First-principles data

## gaseous MoCl3, name: molybdenum trichloride
G0W0@ωB97X-D3(BJ)//ωB97X-D3(BJ) results
remark: not checked against measurements
negative of the energy of occupied level 1 relative to vacuum, counted from the highest, degenerate levels grouped: 9.4 eV
negative of the energy of occupied level 2 relative to vacuum, counted from the highest, degenerate levels grouped: 9.9 eV
negative of the energy of occupied level 3 relative to vacuum, counted from the highest, degenerate levels grouped: 12.0 eV
negative of the energy of occupied level 4 relative to vacuum, counted from the highest, degenerate levels grouped: 12.4 eV
negative of the energy of occupied level 5 relative to vacuum, counted from the highest, degenerate levels grouped: 12.6 eV
negative of the energy of occupied level 6 relative to vacuum, counted from the highest, degenerate levels grouped: 13.3 eV

## pristine Ru(0001), surface Ru atom (bonded to 9 Ru, and to C of the adsorbate; level with the adsorbate-free surface's top heavy atom) beside intact adsorbed ZrCp(NMe2)3, coverage = 0.99/nm2
r2SCAN ΔSCF on r2SCAN+rVV10 geometries results
remark: its lab check passed, but had no case like this; partly dissociated, with a bond stretched by over 18%
BE(Ru 3d5/2) relative to the Fermi edge with single-line experimental calibration: 279.57 eV
Ru 3d5/2 CLS relative to the substrate component: -0.43 eV
initial-state part of BE(Ru 3d5/2) − BE(substrate Ru 3d5/2): -0.35 eV
final-state relaxation term in BE(Ru 3d5/2) − BE(substrate Ru 3d5/2): -0.08 eV

## gaseous Ru(CO)3(NCMe)⁻, doublet, rearranged, anion of: (acetonitrile)tricarbonylruthenium
ωB97X-D3(BJ) results
Hirshfeld charge of the ruthenium atom: 0.13 e
Hirshfeld spin population on the Ru atom: 0.27

## amorphous gallium zinc oxide with an atomic Ga:Zn ratio of 2:1, O atom (neighbours Ga at 1.84 Å (which has 4 O), Ga at 1.86 Å (4 O), Ga at 1.89 Å (5 O)), defect-free, melt-quenched sample 3, broadened by 1 eV, energy scale aligned to the experimental peak of ZnO
r2SCAN with a full core hole results
remark: such values missed their lab check; a learned potential made the glass
oxygen K-edge XAS onset (0.25 Mb cross-section threshold): 533.34 eV
O K-edge XAS centroid (528–548 eV): 538.82 eV
photon energy hν of the single maximum in the O K-edge photoabsorption cross-section: 537.5 eV

## pristine α-Al2O3(0001), surface Al atom (bonded to 3 O, and to O of the adsorbate; 0.5 Å above the adsorbate-free surface's top heavy atom) beside intact adsorbed HCHO, coverage = 0.73/nm2
r2SCAN ΔSCF on r2SCAN+rVV10 geometries results
remark: its calibration, in a metal, may not carry over
Al 2p3/2 BE (vs. E_vac of the adsorbate-free surface, one-point calibration to experiment): 78.51 eV

## the reaction CoCl2* + Si* → CoCl* + SiCl* on Co/Si-terminated CoSi2(110)
harmonic transition-state theory on RPBE//rev-vdW-DF2 results
remark: the saddle is only one stage's, and another may be higher; DFT didn't follow the whole path
log10 k_fwd (s⁻¹ per site, unit coverages) at 200 °C: 8.2
log10 k_fwd (s⁻¹ per site, unit coverages) at 300 °C: 9.0
log10 k_fwd (s⁻¹ per site, unit coverages) at 400 °C: 9.6
base-10 logarithm of the per-site reverse rate constant in s⁻¹ at 300 °C and unit coverages: -3.8

## α-cristobalite SiO2(101) with 4.9 single silanols per nm², reaction O-H* + Ni(dmap)2 → O-Ni(dmap)* + Hdmap (first ligand exchange; dmap = 1-dimethylamino-2-propoxo), 1.63 nm² cell
HSE06-D3(BJ)//r2SCAN+rVV10 results
remark: r2SCAN+rVV10 missed its lab check on barriers; a lower path may exist; a spin crossing wasn't calculated
energy barrier measured from the adsorbed state: 0.14 eV
transition-state energy relative to the separated reactants: -1.71 eV
reverse activation barrier measured from the adsorbed final state: 0.21 eV
Ea,overall incl. desorption (largest energy increase from any state to a later one): 1.42 eV

## wurtzite zinc(II) oxide, Zn vacancy neighboring a S-on-O substitution, charge -1, spin 1/2, about Cs symmetry, nucleus: Zn with 3 O at 1.94 to 1.96 Å and 1 S at 2.31 Å, 2.31 Å from the atom with the most spin
HSE06 results
remark: this charge is never the stable one
⁶⁷Zn quadrupolar coupling constant CQ: 14.5 MHz
EFG asymmetry (Vxx − Vyy)/Vzz: 0.57
spin density integrated over the atom's Voronoi cell: 0.022 electrons
net s-electron spin within the atom's projector augmented-wave sphere: -0.001 electrons
local p-channel spin population (PAW-sphere projection): 0.003 electrons
atomic d spin population ρd (PAW sphere): 0.011 electrons

## ordered ZnSe0.25S0.75 (space group P-43m, No. 215), I-on-Se substitution, ordered alloy
HSE06 + a hydrogenic model with r2SCAN's band mass results
remark: the host's gap may be too narrow; this method missed its lab check
charge-state transition level (0/+1) referenced to the VBM: 3.00 eV
charge-state transition level (0/+1) under the CBM: 0.03 eV

## ordered Ga0.125Al0.875N (space group Cm, No. 8), Pb-on-Al substitution, chemically ordered alloy, 2a site, 4 N neighbors, mean bond length 1.90 Å
G0W0 from r2SCAN + r2SCAN relaxation energies results
remark: spin-orbit coupling matters here, and is left out; the host's gap may be too narrow; not converged with the cell's size; not checked against measurements
charge-state transition level (0/+1) referenced to the VBM: 3.60 eV
charge-state transition level (-1/0) referenced to the VBM: 3.83 eV

## amorphous InGaZnO_x (In/Ga/Zn molar ratio 1/1/4), Ga atom (bonded to 4 O; 3.04 Å from the defect) at an O vacancy (charge 0; the missing O was bonded to 2 In and 2 Zn; nearest metals In at 1.5 Å, Zn at 1.8 Å, Zn at 2.2 Å, Ga at 3.0 Å and In at 3.1 Å)
r2SCAN results
remark: such values missed their lab check; a learned potential made the glass
⁷¹Ga quadrupolar coupling constant C_Q: 15.5 MHz
electric-field-gradient (EFG) asymmetry η: 0.08

## short-circuited Ir(111)/Hf0.5Zr0.5O2(111)/Ir(111) capacitor with the film in the ferroelectric Pca2_1 phase, 6 cation planes thick, ordered alloy, fcc Ir strained to fit the film, abrupt single-domain model, polarization counted from cubic fluorite, polarized from bottom to top, with one O vacancy just under cation plane 6 from the bottom (by its place in the cubic fluorite), on a site that is threefold in the bulk, one per 45 Å², neutral cell
r2SCAN+rVV10 results
remark: not checked against measurements; the vacancy moved to another sort of site, and these values are for that one
ΔE_vac (ref. O2, 0 K, uncorrected): 3.44 eV
number of electrons donated by the defect to the bottom electrode's own atoms (Bader analysis): 0.02
defect-induced Bader electron gain of the top electrode's own atoms: 0.85